DD-RSH-CAM gives substitutional B on the P site in cubic AlGa3P4 [P-43m, no. 215] (alloy with ordered site occupancies) a distance from the B atom to its nearest neighbour, Ga (charge 0) of 2.13 Å, a displacement of the B atom from the lattice site (charge 0) of 0.08 Å, a distance from the B atom to its nearest neighbour, Ga (charge -1) of 2.09 Å, a displacement of the B atom from the lattice site (charge -1) of 0.09 Å, a distance from the B atom to its nearest neighbour, Ga (charge -2) of 2.07 Å and a displacement of the B atom from the lattice site (charge -2) of 0.02 Å.